## Au1 Zn1 Zr2 (P4/mmm, no. 123)
r2SCAN results
Bader volume averaged over Zr sites: 16.0 Å3
Bader volume averaged over Au sites: 24.1 Å3
Bader volume averaged over Zn sites: 19.9 Å3